r2SCAN with spin–orbit coupling run on rhombohedral strontium titanium oxide (SrTiO3) [R-3c], free holes finished: absolute Seebeck coefficient S(T = 900 K) at doping level N = 1e+18 cm⁻³ = 853 μV/K, absolute Seebeck coefficient S(T = 900 K) at doping level N = 1e+19 cm⁻³ = 655 μV/K, absolute Seebeck coefficient S(T = 900 K) at doping level N = 1e+20 cm⁻³ = 456 μV/K, absolute Seebeck coefficient S(T = 900 K) at doping level N = 1e+21 cm⁻³ = 258 μV/K